Formula & Space group & Case & Functional & Computed widest gap near the Fermi level [eV] & Computed gap between filled and empty levels [eV] \\
\hline
sulfur trioxide (SO$_{3}$) & P2$_{1}$/c & Se-for-S substitution (Se$_{S}$), on 1 of 8 sublattice sites & GW (G0W0 from r2SCAN) & 7.471 & 7.471 \\